Formula	Symmetry	System	Functional	Result	measured
MnPd5As (manganese palladium arsenide)	P4/mmm, #123	germanium-for-arsenic substitution (Ge(As)), 1 in 4	DFT-r2SCAN	a 3.961 Å; c lattice constant 6.939 Å; mean dopant–neighbour distance over the 8 closest atoms 2.492 Å; relative change in volume per atom -0.128 %	-
ScRhNi2B (scandium rhodium nickel boride)	P4/mmm, #123	-	DFT-r2SCAN	a 3.900 Å; c lattice constant 4.066 Å	-
ordered Zr0.5Ti0.5Zn2	F-43m, #216	nickel-for-zinc substitution (Ni(Zn)), 1 in 16	DFT-r2SCAN	a 7.194 Å; mean dopant–neighbour distance over the 6 closest atoms 2.503 Å; relative change in volume per atom -1.093 %	-
PtB	R-3m	Ga substituting for B, 1 in 14	DFT-r2SCAN	a 3.176 Å; c lattice constant 16.76 Å; mean dopant–neighbour distance over the 7 closest atoms 2.405 Å; relative change in volume per atom 4.945 %	-
YWO4 (yttrium tungsten oxide)	C2/c, #15	-	DFT-r2SCAN	a 6.763 Å; b-axis length 10.99 Å; c lattice constant 5.035 Å; density 7.708 g/cc; mean distance to the closest neighbouring atom 1.962 Å; cell angle beta (conventional cell) 129.2 °	-
NbS5Se5W4	-	bromine-for-selenium substitution (Br(Se)) (site 1 of 5) in a sheet, 1 in 10	DFT-r2SCAN	a 3.288 Å; b-axis length 28.40 Å; thickness d from the bottommost to the topmost atom 3.594 Å; mean dopant–neighbour distance over the 3 closest atoms 2.633 Å; relative change in area per atom -0.248 %	-
C15 Co2Ti	-	beryllium-for-cobalt substitution (Be(Co)), 25% Be	DFT-r2SCAN	a 6.519 Å; mean dopant–neighbour distance over the 6 closest atoms 2.225 Å; relative change in volume per atom -3.384 %	-
RhSn2	Fm-3m	-	DFT-r2SCAN	a 6.346 Å; density 8.847 g/cc; mean distance to the closest neighbouring atom 2.748 Å; shortest interatomic distance 2.748 Å	RhSn2 (CoGe2 type): density = 9.39 g/cm³ (low-temperature form)
Pt2CuAl intermetallic	P4/mmm, #123	indium-for-copper substitution (In(Cu)), 8.33% In	DFT-r2SCAN	a 3.982 Å; c lattice constant 3.518 Å; mean dopant–neighbour distance over the 12 closest atoms 2.787 Å; relative change in volume per atom 1.413 %	-
CrRu3	Imm2	-	DFT-r2SCAN	a 2.681 Å; b-axis length 8.423 Å; c lattice constant 4.618 Å	-
stannite-type CdCu2Se4Sn	-	palladium-for-copper substitution (Pd(Cu)), 25% Pd	DFT-r2SCAN	a 5.842 Å; c lattice constant 11.68 Å; mean dopant–neighbour distance over the 4 closest atoms 2.501 Å; relative change in volume per atom 1.516 %	-
NaBa3BiO6 (sodium barium bismuth oxide)	R-3c, #167	fluorine-for-oxygen substitution (F(O)), 1 in 24	DFT-HSE06	a 10.44 Å; c lattice constant 12.15 Å; avg. dopant–NN distance 2.541 Å; relative change in volume per atom 1.277 %	-
NpAs (neptunium arsenide)	Fm-3m, #225	-	DFT-PBEsol	a 5.719 Å; density 11.08 g/cc; mean distance to the closest neighbouring atom 2.859 Å; shortest interatomic distance 2.859 Å	a = 5.835 Å (NaCl type)
MgLaCu intermetallic	P-62m, #189	-	DFT-r2SCAN	a 7.838 Å; c lattice constant 4.036 Å	a = 7.732 Å (ZrNiAl type)
Ba2ZnSn intermetallic	P21/m, #11	-	DFT-r2SCAN	a 7.062 Å; b-axis length 4.830 Å; c lattice constant 9.505 Å	-
ordered In0.4Al0.6N	I-4m2, #119	carbon-for-nitrogen substitution (C(N)) (site 3 of 3), 1 in 25	DFT-r2SCAN	a 3.253 Å; c lattice constant 23.34 Å; mean dopant–neighbour distance over the 4 closest atoms 2.083 Å; relative change in volume per atom 0.544 %	-
Ge2K2O7Pb2	P-3, #147	barium-for-potassium substitution (Ba(K)), 1 in 6	DFT-r2SCAN	a 5.789 Å; c lattice constant 7.786 Å; mean dopant–neighbour distance over the 6 closest atoms 2.767 Å; relative change in volume per atom -1.500 %	-
epsilon-Ti2N	P42/mnm	In substituting for Ti, 1 in 16	DFT-r2SCAN	a 4.976 Å; c lattice constant 3.044 Å; mean dopant–neighbour distance over the 3 closest atoms 2.344 Å; relative change in volume per atom 2.272 %	-
AcHO2	P21/m, #11	-	DFT-HSE06	a 4.561 Å; b-axis length 4.098 Å; c lattice constant 6.673 Å; density 7.231 g/cc; mean distance to the closest neighbouring atom 1.723 Å; cell angle beta (conventional cell) 106.8 °	-
Cs2Ag2ZrS3Se	P1	-	DFT-r2SCAN	a 6.191 Å; b-axis length 6.206 Å; c lattice constant 7.735 Å	-
Hf4AuGaN2 (hafnium gold gallium nitride)	P-6m2, #187	aluminum-for-gallium substitution (Al(Ga)), 1 in 4	DFT-r2SCAN	a 3.229 Å; c lattice constant 13.88 Å; mean dopant–neighbour distance over the 12 closest atoms 3.063 Å; relative change in volume per atom 0.197 %	-
Be12Au intermetallic	I4/mmm, #139	copper-for-gold substitution (Cu(Au)), 1 in 4	DFT-r2SCAN	a 7.297 Å; c lattice constant 4.248 Å; mean dopant–neighbour distance over the 20 closest atoms 2.684 Å; relative change in volume per atom -0.984 %	-
MoPd6Zn intermetallic	P4/mmm, #123	-	DFT-r2SCAN	a 3.887 Å; c lattice constant 7.775 Å	-
Ru7Co intermetallic	P-6m2, #187	-	DFT-PBEsol	a 2.678 Å; c lattice constant 16.75 Å; density 12.24 g/cc; mean distance to the closest neighbouring atom 2.590 Å; shortest interatomic distance 2.533 Å	-